First-principles data

compound  space group  theory  compression modulus [GPa]
Mg<sub>4</sub>Ni  P4/nbm  r²SCAN  44
Sc<sub>2</sub>NH  P3m1  r²SCAN  128
Zr<sub>5</sub>O<sub>2</sub>  C2/c  r²SCAN+rVV10  154
NaEuOsH<sub>6</sub>  F-43m  r²SCAN  48
N3SO2F  Cc  r²SCAN+rVV10  13
Pt3Tl2  P63/mmc  r²SCAN  129
Y<sub>2</sub>CoRu<sub>3</sub>  R-3m  r²SCAN  155
MnRuAs<sub>2</sub>  Pmn2<sub>1</sub>  r²SCAN  119